| Crystal | Symmetry | Case | Functional | Remark | Result | expt. |
|---|---|---|---|---|---|---|
| Sc6CrS8 | I4/mmm | - | r2SCAN | the magnetic order is undecided | magnetic moment 0.26 μB per atom | - |
| scheelite-type RbTcO4 | I41/a | temperature: 300 | Boltzmann equation in r2SCAN | - | mean width of the phonons, as a share of their frequency, at 300 K by the Boltzmann equation in r2SCAN 14.04 % | - |
| Dy2Al2TeSe5 | Amm2 | - | r2SCAN+D4 | 4f moments left out | magnetic moment 0.00 μB per atom | - |
| MgIn | P4/mmm | - | r2SCAN | - | density 5.09 g/cm³; energy above competing phases -10 meV/atom; cohesive energy 2.19 eV/atom; states at Fermi level 0.36 per eV per atom | - |
| Tl2Zn3Te4 | C2/c | - | HSE06 | - | calculated least direct gap 1.99 eV | - |
| Bi3Os2ReO11(100) surface | Pnnn | - | r2SCAN | - | work function 4.35 eV | - |
| Nd2B5C3 | Amm2 | - | r2SCAN | - | formation energy -0.43 eV per atom | - |
| InSnF6 | R-3 | - | r2SCAN | - | magnetic moment 0.00 μB per atom | - |
| PbTa2O6 | Pnma | - | r2SCAN | - | density 9.15 g/cm³; energy above competing phases 0 meV/atom; cohesive energy 6.74 eV/atom | - |
| MgTe | P-6m2 | - | r2SCAN | - | formation energy -0.73 eV per atom | MgTe (phase not stated): formation enthalpy = -50 kcal/mol (298 K) |
| TiTa3 | R3m | - | r2SCAN | - | magnetic moment 0.00 μB per atom | - |
| L12 Fe3Ga | Pm-3m | - | r2SCAN, from the optical spectrum | - | plasma energy of the free electrons 3.69 eV | - |
| ThHTe | P4/nmm | - | r2SCAN, intrinsic part, bands filled at 300 K | - | spin Hall conductivity in r2SCAN -26 ħ/e S/cm; spin Hall conductivity in r2SCAN with the spin along its own flow 17 ħ/e S/cm | - |
| TaWCN | Pmm2 | - | r2SCAN | - | shear modulus 273 GPa; Young's modulus 661 GPa | - |
| Y7ZrW4N16 | Pm | - | r2SCAN, Reuss's bound at 300 K | - | Reuss bulk modulus at 300 K by r2SCAN 135.4 GPa | - |
| CdZnP4 | C2221 | (221) surface | r2SCAN | - | surface energy 0.64 J/m² | - |